Formula, Space group, Functional, Remark, Highest Γ-point phonon frequency [1/cm]
W2MoPt, R-3m, EAM (force field), without LO-TO splitting, 182
ordered Li0.5Na0.5TaO3, Amm2, SevenNet-0 (machine-learned potential), without LO-TO splitting, 869